Simulation summary

[DFT (r2SCAN)] InScN2 in P-6m2: configurational energy relative to the ordered P-3m1 structure containing 50% unlike pairs = 27.69 meV/atom
[DFT (PBEsol)] hexagonal InSnCu2 in P-6m2 (remark: doubtful): configurational energy relative to the ordered P-3m1 structure containing 50% unlike pairs = -5.494 meV/atom